Computed values

When SrCa$_3$AgPd$_3$ (#25) is calculated with SOGGA (remark: doubtful: it includes the strain energy of another functional's geometry), the ΔH$_{mix}$ relative to SrCa$_3$Pd$_4$ (P4/mmm) and SrCa$_3$Ag$_4$ (P4/mmm) is -10.75 meV per atom.